Simulation summary

Q: What does r2SCAN-D4//ωB97X-D3(BJ) give for the gas-phase dissociative ionization e⁻ + nBuNH2 → CH3CH2CH2CH2NH⁺ (rearranged) + H + 2 e⁻ (parent molecule: butylamine)?
A: The thermochemical threshold at 0 K is 9.25 eV.

Q: What does ωB97X-D3(BJ) give for the product complex of the gas-phase silylation Nb((CH3)3CN)(N(CH3)2)3 + Si2H6 → Nb((CH3)3CN)(N(CH3)2)2(SiH3) + SiH3N(CH3)2 (singlet state)?
A: The Nb–N distance (bond broken in the reaction) is 2.42 Å, the Nb-N Mayer bond order (bond broken by the reaction) is 0.26, the distance between the two Si atoms of the breaking bond is 3.61 Å, the Si–Si Mayer bond order (breaking bond) is 0.03, the r_Nb–Si (bond formed during the reaction) is 2.65 Å and the Mayer bond order for the niobium–silicon bond established in the course of the reaction is 0.93.

Task: estimate the scalar-relativistic PBE0 result for an isolated pair of neutral O atoms (lowest electronic state found, relative to the separate atoms) (remark: not checked against measurements).
Answer: interatomic potential at 0.8 Å 13.80 eV, interatomic potential at 0.9 Å 2.501 eV, interatomic potential at 1 Å -2.814 eV and interatomic potential at 1.1 Å -4.941 eV

Task: estimate the harmonic transition-state theory on r2SCAN+rVV10//rev-vdW-DF2 result for the surface reaction PtCl(CO)* → Pt(CO)* + Cl* on the Si-terminated PtSi(011) surface (axes b < a < c) (remark: the same calculation in rev-vdW-DF2 missed its lab check on barriers).
Answer: log10 of the forward rate constant in s⁻¹ at 200 °C 11.2, log10 of the forward rate constant in s⁻¹ at 300 °C 11.4, log10 of the forward rate constant in s⁻¹ at 400 °C 11.5 and log10 k_b (s⁻¹ per site, unit coverages) at 300 °C 4.5

Q: What does DFT-r2SCAN give for wurtzite AlN with Ca on 8.33% of the cation sites and Ti on 8.33% of the cation sites ((0001) film at -1% biaxial strain, one quasi-random Al40Ca4Ti4N48 cell) (remark: the same calculation in r2SCAN+rVV10 missed its lab check)?
A: The electromechanical coupling factor kt² is 5.8 %.

Q: What does rev-vdW-DF2 give for the surface reaction SiH3CH3(ads) → SiH2CH3(ads) + H(ads) on C49-TiSi2(021) with Si termination (lattice parameters a < c < b) (remark: this method missed its lab check; DFT didn't follow the whole path)?
A: The E_a from the adsorbed reactant is 0.06 eV and the transition-state energy referenced to the vapor-phase reactant is -0.28 eV.

Task: estimate the DFT-r2SCAN result for an O atom (neighbours In at 2.04 Å (which has 4 O), In at 2.12 Å (5 O), In at 2.22 Å (6 O); 2.57 Å from the defect) at an O vacancy (charge +1; the missing O was bonded to 3 In and 1 Ga; nearest metals Ga at 1.9 Å, In at 2.1 Å, In at 2.4 Å, In at 2.5 Å and In at 3.7 Å) in amorphous In-Ga oxide (In:Ga = 3:1) (remark: a learned potential made the glass; this form is never the stable one in HSE06).
Answer: s-orbital spin population in the atom's PAW sphere 0.006 electrons and α minus β p-electron population in the atom's PAW sphere 0.063 electrons

Task: estimate the r2SCAN-D4//PBE0-D3(BJ) result for the gas-phase reaction Ti(MeCp)H3 → Ti(MeCp)H2 + H (remark: not checked against measurements).
Answer: bond dissociation enthalpy at 298 K 249.7 kJ/mol

Task: estimate the PBEsol ΔSCF on r2SCAN+rVV10 geometries result for a C atom (in CH3O; bonded to 3 H and O) of reacted MeOH (split into CH3O (on Al) and H (on N)) on bare AlN(10-10) (coverage 1.08 per nm²) (remark: not checked against measurements; other products may be lower).
Answer: C 1s XPS chemical shift from C bound to 3 H and one O in gaseous methanol -2.10 eV

Q: What does HSE06 ΔSCF on r2SCAN+rVV10 geometries give for a C atom (in C2H5; bonded to 2 H and C, and to Si of the surface) of reacted AlEt3 (split into C4H10Al (on Si) and C2H5 (on Si)) on bare Si(100) in the p(2×2) buckled-dimer reconstruction (at a coverage of 0.85/nm²) (remark: its lab check passed, but had no case like this; other products may be lower)?
A: The binding energy E_b of the carbon 1s level with respect to the vacuum level of the surface without adsorbates (calibrated to one measured line) is 288.97 eV.

Q: What does transition-state theory on optB88-vdW//r2SCAN+rVV10 give for the reaction [C4H10O3Si]H* + RuO4 → [C4H10O3Si]RuO3(OH)* at a full inhibitor layer of butyltrihydroxysilane (bound by Si(nBu)(OH)3 → SiC4H11O3* + H*; 2.8 per nm²), less one molecule per cell, on methylated amorphous SiO2 with 2.8 Si-CH3/nm² and 1.4 OH/nm² (model of SiOCH) (1.45 nm² periodic slab, gas held at 10 Pa) (remark: not checked against measurements; an unconfirmed saddle; one patch of a glass that a learned potential made; the slab may have a lower form; with estimated vibrations)?
A: The log10(k/s⁻¹) from the adsorbed state at 250 °C is -0.9.

Task: estimate the r2SCAN+rVV10 result for a 4-atom Ru cluster on Ta(110) (lowest flat-lying form).
Answer: d_min(Ru-Ru) in the cluster 2.81 Å, distance to the nearest surface Ta atom 2.40 Å, sum of the Bader charges of the cluster atoms -3.34 e, cluster-projected net spin moment, Hirshfeld scheme 0.0 μB and binding energy of the cluster to the surface, relative to the free cluster in the same frozen geometry (positive if bound) 22.64 eV